DFT results

| formula | space group | case | functional | spin population summed over all Ge atoms [electrons] | spin population summed over all Nb atoms [electrons] | spin population summed over all Si atoms [electrons] |
|---|---|---|---|---|---|---|
| zincblende SiGe | F-43m | Nb substituting for Si, an ordered alloy, charge 0, spin 1/2, about D2d symmetry | r2SCAN on HSE06 geometries | 0.05 | 0.85 | 0.09 |